We ran DFT-PBEsol on a dilute V solute in Zr₈ZnN₄ [I4/m, No. 87] and found that its solution energy of V on the Zn site is 0.69 eV, its solution energy of V on the Zn site at saturation is 0.69 eV and its ΔV per V-for-Zn substitution is -0.3 Å³.